Simulation summary

Sr₂CaAs₂O₈ (#166); HSE06; calculated bandgap energy 6.03 eV
L21 MnCo₂Al(110), 4.0 Å thick film; r2SCAN; calculated bandgap energy 0.00 eV
ordered PbS₀.₂Se₀.₆Te₀.₂(100) (#107), 6.5 Å thick film; HSE06; calculated bandgap energy 0.99 eV
Sc₃Ru₂Al(101) (#123), 12.3 Å thick film; HISS; calculated bandgap energy 0.00 eV
monoclinic Ba₂BiSbO₆; HSE06; calculated bandgap energy 2.86 eV
Na₂TlPS₄ (#121); r2SCAN; calculated bandgap energy 3.02 eV
Au₄InPbSb₂ (#69); HSE06; calculated bandgap energy 0.00 eV
Li2BaCaP2 (P-3m1); sX-LDA; calculated bandgap energy 0.96 eV